DFT results

- CdTe [F-43m], cleavage on the (100) plane, with a stepped cut in a cell of 6.55 × 6.55 Å: PBEsol on rescaled r²SCAN geometries (remark: not checked against measurements; may be of another magnetic state; the clean faces are a reconstruction, which may need heat to form; may depend on the slab's thickness) relaxed work of separation W_sep for the lowest-energy structure found with r2SCAN (both surfaces combined) 0.705 J/m²
- near-interface Si dangling bond (back-bonds to 2 Si, 1 O) with its Si replaced by Sb, Al2O3 on Si(001), 0.6 Å deep in Si, interface 2, bottom Si(001)/Al2O3 interface: HSE06 hybrid DFT (remark: one site in one model; shallow levels aren't counted) energetically favored charge state with E_F at the VBM of silicon 0.00 e, most stable charge state for a Fermi level at the Si conduction-band edge -2 e
- gas-phase reaction TaF5(NH3) → TaF5 + NH3: a collision-limit estimate on ωB97M-V//PBE0-D3(BJ) (remark: not checked against measurements) log10 of an upper bound on the high-pressure rate constant in s⁻¹ at 200 °C 2.7, log10 of an upper bound on the high-pressure rate constant in s⁻¹ at 300 °C 5.1, log10 of an upper bound on the high-pressure rate constant in s⁻¹ at 400 °C 6.8
- reaction Ni(EtCp)2* + H* → Ni(EtCp)* + EtCpH* on Ni(111), EtCpH: 1-ethylcyclopentadiene: r²SCAN+rVV10//rev-vdW-DF2 (remark: the same calculation in rev-vdW-DF2 missed its lab check; the path may rise further; only an estimate, as no saddle converged) transition-state energy relative to the separately adsorbed reactants 0.27 eV
- bare Mo(110), band of the rock of CH3 bonded to three Mo (the lower in wavenumber of 2 such; one mode per cell) at the reacting site after the step Pt(MeCp)Me3 → Pt(MeCp)Me2* + Me*, 1.1 nm² cell: rev-vdW-DF2 (remark: such values missed their lab check in r2SCAN+rVV10; other bonds also changed, which the equation doesn't show; the product may have lower forms) harmonic frequency ω 442 1/cm
- silicon (100) surface (2×1) whose dimers each carry one hydrogen atom and one OH group, with all the groups on the same side of the row, Si atom (bonded to 2 Cl, and to O of the surface) of intact adsorbed SiCl2, coverage 0.85 × 10¹⁴ cm⁻²: PBEsol ΔSCF on r²SCAN+rVV10 geometries (remark: not checked against measurements; the surface is metastable, as it has a lower form; at best metastable, as a reacted form is lower) Si 2p3/2 core-level shift with respect to Si bound to 2 Cl atoms in gaseous SiCl2 -3.00 eV
- amorphous In-Ga-Zn oxide (In:Ga:Zn = 1:3:2), Zn atom (bonded to 5 O; to 4 O without the defect; 2.67 Å from the defect) at interstitial H (charge +1; as a hydroxyl; nearest metals Ga at 2.3 Å, Zn at 2.4 Å, Zn at 2.4 Å, Ga at 2.7 Å and Zn at 2.7 Å): r2SCAN meta-GGA (remark: such values missed their lab check; a learned potential made the glass) zinc-67 quadrupolar coupling C_Q 12.4 MHz, quadrupole asymmetry parameter η 0.48
- InGaZnO4 in the amorphous state, In atom (bonded to 5 O; 3.01 Å from the defect) at an O vacancy with one H 2.3 Å away (charge -1; as H on metal; the missing O was bonded to 3 In and 1 Ga; the metals nearest to the vacant site are In at 1.9 Å, In at 1.9 Å, Ga at 2.1 Å, In at 2.6 Å and Ga at 3.6 Å): r2SCAN meta-GGA (remark: such values missed their lab check, which had only other elements; a learned potential made the glass; it may ionize in a larger cell; metals trap two of the electrons, and in HSE06 such forms are almost never as stable as charge +1) ¹¹⁵In nuclear quadrupole coupling constant (C_Q) -180 MHz, quadrupole asymmetry parameter η 0.70